| compound | space group | theory | elastic constant C13 [GPa] | elastic constant C33 [GPa] | elastic constant C44 [GPa] | Poisson's ratio (Hill average) | longitudinal speed of sound in a polycrystal [km/s] | transverse speed of sound in a polycrystal [km/s] |
|---|---|---|---|---|---|---|---|---|
| Ca2YAg | P4mm | PBEsol | 20.02 | 48.99 | 19.00 | 0.256 | 3.856 | 2.208 |